Calculated properties

[r2SCAN] Pt₃AsTe₅ (P31m, no. 157): magnetic moment = 0.0 μB/atom
[r2SCAN+rVV10] Ge(SeO3)2 (Pa-3): magnetic moment = 0.0 μB/atom
[r2SCAN] Ta4Pt5Sn4Ge (I-4): magnetic moment = 0.0 μB/atom
[r2SCAN] LuOF (P4/nmm): magnetic moment = 0.0 μB/atom
[PBEsol] barium copper cobalt sulfide Ba₂Cu₃CoS₄ (C222, no. 21): magnetic moment = 0.2 μB/atom
[r2SCAN] V9Mn8Fe2 (R3): magnetic moment = 0.3 μB/atom
[HSE06] barium iron oxide Ba₂Fe₂O₅ (P4/mmm, no. 123): magnetic moment = 0.0 μB/atom
[r2SCAN] AgPH₂S (P2₁/c, no. 14): magnetic moment = 0.0 μB/atom
[r2SCAN] Re9Al8Si10 (Pmm2): magnetic moment = 0.0 μB/atom
[PBEsol] CsRh₄Ge₂As (P4/nmm, no. 129): magnetic moment = 0.0 μB/atom
[optB86b-vdW] Bi₅SbO₈(NO₃)₄ (P2, no. 3): magnetic moment = 0.0 μB/atom
[r2SCAN+rVV10] Sc6S7 (R-3): magnetic moment = 0.0 μB/atom
[r2SCAN] Cu₁₆Ta₃Nb₁₂WO₄₈ (C2, no. 5) (remark: the magnetic order is undecided): magnetic moment = 0.0 μB/atom
[r2SCAN+U+rVV10] Ba₂Ca₅AgW₈O₃₂ (P1, no. 1) (remark: the magnetic order is undecided): magnetic moment = 0.0 μB/atom
[r2SCAN+rVV10] BaCd₄Al₁₂Se₉S₁₂ (Cmm2, no. 35): magnetic moment = 0.0 μB/atom
[r2SCAN] YZr₂Nb₄Ge₂Si₂ (Immm, no. 71): magnetic moment = 0.0 μB/atom
[r2SCAN+rVV10] Zn₃OF₄ (Cmcm, no. 63): magnetic moment = 0.0 μB/atom
[r2SCAN+U] CuGa3O6 (Cm): magnetic moment = 0.0 μB/atom
[r2SCAN] MgTi₃C₂N₂ (R3̄m, no. 166): magnetic moment = 0.0 μB/atom
[r2SCAN+rVV10] RbGeCl3 (P21/m): magnetic moment = 0.0 μB/atom
[r2SCAN+rVV10] Li₇O₂F₃ (I4/mmm, no. 139): magnetic moment = 0.0 μB/atom
[r2SCAN] intermetallic ZrZnTl (P6₃/mmc, no. 194): magnetic moment = 0.0 μB/atom
[r2SCAN+rVV10] mercury cadmium oxide Hg₃CdO₄ (C2, no. 5): magnetic moment = 0.0 μB/atom
[r2SCAN] CdZnHf4N3 (P3m1): magnetic moment = 0.0 μB/atom